Calculated properties

Task: estimate the DFT-PBEsol result for a Te_S center (next to 2 Cd and 2 Zn) in monoclinic Cd3Zn3S2Se4 [Pm] (1 of 4 replaced).
Answer: ΔE_sub 1.0 eV

Q: What does DFT-PBEsol give for Sb substituting for Te (site 2 of 3) in Zn2STe [Cm] (1 in 9)?
A: The ΔE_sub is 1.2 eV.

Task: estimate the DFT-HSE06 result for Zn substituting for Mg in BaCa2Mg [P4/mmm] (1 in 8).
Answer: ΔE_sub -0.1 eV

Q: What does vdW-DF3-opt2 give for a Sb_As center (6-fold site) in orthorhombic SrCaZnAs2 [Cmc2_1] (1 of 12 replaced) (remark: doubtful: it includes the strain energy of another functional's geometry)?
A: The ΔE_sub is 0.5 eV.

Q: What does DFT-r2SCAN give for a Ca_Ba center (site 1 of 2) in rhombohedral Ba3W2O9 [R-3m] (1 of 12 replaced)?
A: The ΔE_sub is 0.5 eV.

Q: What does r2SCAN+D3(BJ)-ATM give for a Li_Ag center in orthorhombic AgCu7 [Cmmm] (1 of 4 replaced) (remark: doubtful: it includes the strain energy of another functional's geometry)?
A: The ΔE_sub is -0.5 eV.

Q: What does DFT-PBEsol give for a N_O center (2-fold site) in trigonal SrAl2Ge2O8 [P-3] (1 of 24 replaced)?
A: The ΔE_sub is 5.3 eV.

Task: estimate the r2SCAN+rVV10 result for an Au_Nb center in A15 Nb3Ge (1 of 24 replaced).
Answer: ΔE_sub 0.0 eV

Q: What does DFT-PBEsol give for a Sb_Te center (site 1 of 2) in monoclinic Ag2Ga2STe3 [C2] (1 of 12 replaced)?
A: The ΔE_sub is 1.0 eV.

Q: What does DFT-r2SCAN give for a Co_Mg center in rocksalt MgO (1 of 27 replaced) (remark: doubtful: the run may have ended in a false, metastable or unconverged electronic or spin state)?
A: The ΔE_sub is 4.3 eV.

Task: estimate the DFT-r2SCAN result for Fe substituting for Ga in alpha-AgGaO2 [R-3m] (1 in 13).
Answer: ΔE_sub 1.3 eV

Q: What does DFT-PBEsol give for Ta substituting for Mo (site 1 of 2) in Hg2Mo2O7 [P-1] (1 in 8)?
A: The ΔE_sub is -1.0 eV.

Q: What does DFT-PBEsol give for a Te_As center in orthorhombic BiAsSe [Pnma] (1 of 8 replaced)?
A: The ΔE_sub is 0.0 eV.

Q: What does SG4 give for a Cu_Nb center in A15 Nb3Si [Pm-3n] (1 of 24 replaced) (remark: doubtful: it includes the strain energy of another functional's geometry)?
A: The ΔE_sub is 0.6 eV.

Task: estimate the MACE-MPA-0 (machine-learned potential) result for an Al_B center (site 1 of 3) in monoclinic Nb2B3 [C2/c] (1 of 30 replaced).
Answer: ΔE_sub 3.2 eV

Task: estimate the DFT-r2SCAN result for a Si_Sn center in chalcopyrite ZnSnAs2 [I-42d] (1 of 8 replaced).
Answer: ΔE_sub 0.1 eV

Q: What does DFT-HSE06 give for Pb substituting for Mo (site 2 of 3) in Ti2Mo5 [R-3m] (1 in 20) (remark: doubtful: it includes the strain energy of another functional's geometry)?
A: The ΔE_sub is 1.6 eV.

Task: estimate the DFT-HSE06 result for In substituting for Zn in SrPtZn [P63/mmc] (1 in 8) (remark: doubtful: it includes the strain energy of another functional's geometry).
Answer: ΔE_sub 0.1 eV

Q: What does DFT-r2SCAN give for a S_N center in orthorhombic Hf4BN2 [Cmcm] (1 of 12 replaced) (remark: doubtful: two programs disagree under PBEsol)?
A: The ΔE_sub is 1.9 eV.

Q: What does DFT (LDA) give for a Mg_Cd center (site 2 of 2) in rhombohedral Cd2HgSe3 [R3] (1 of 8 replaced) (remark: doubtful: it includes the strain energy of another functional's geometry)?
A: The ΔE_sub is -1.4 eV.

Q: What does optB88-vdW give for Ag substituting for Au (site 2 of 5) in Au14ZnIn [P4/mmm] (1 in 28) (remark: doubtful: it includes the strain energy of another functional's geometry)?
A: The ΔE_sub is -0.2 eV.

Q: What does AM05 give for a Bi_Sn center (site 2 of 2) in tetragonal MgSn3 [I4/mmm] (1 of 24 replaced) (remark: doubtful: it includes the strain energy of another functional's geometry)?
A: The ΔE_sub is 0.2 eV.

Q: What does AM05 give for a Cr_Ta center in monoclinic TaAu4 [C2/m] (1 of 6 replaced) (remark: doubtful: it includes the strain energy of another functional's geometry)?
A: The ΔE_sub is -0.2 eV.

Task: estimate the DFT-PBEsol result for Se substituting for O (site 4 of 4) in SnAl4O7 [Pmn21] (1 in 28).
Answer: ΔE_sub 4.9 eV